First-principles data

Within r2SCAN-D4//ωB97X-D3(BJ), the gas-phase reaction BCl₂CH₃ + HCl → BCl₃ + CH₄ is found to have an enthalpy of reaction at 298 K of -64.6 kJ/mol.

Within r2SCAN on HSE06 geometries, Hf on Y's site next to a vacancy of O in cubic Y2O3 (space group Ia-3) (charge 0, spin 1/2, on the Y site with 6 O at a mean 2.28 Å, about C1 symmetry, nucleus: O with 4 Y at 2.23 to 2.29 Å, 4.51 Å from the atom with the most spin) is found to have a ¹⁷O quadrupole coupling constant of 0.59 MHz and an atomic spin population (Voronoi partitioning) of 0.035 electrons.